According to HSE06 on r2SCAN geometries, a Zn atom (bonded to 4 O at 1.95 to 2.08 Å) in gallium zinc oxide (amorphous, 1 Ga per 2 Zn) (pristine, quenched model 7) (remark: such values missed their lab check; a learned potential made the glass; the sign means little, as η is near 1) has a quadrupole coupling C_Q of ⁶⁷Zn of 15.1 MHz.